Computed values

polar Pca2₁ phase of ZrO2 with 6.25 cat.% Lu and compensating vacancies on 1.56% of O sites, (001) film, +2% biaxial strain, one Zr30Lu2O63 SQS | r2SCAN+rVV10 | density ρ: 6.053 g/cm3 | effective polar-mode frequency: 281 cm-1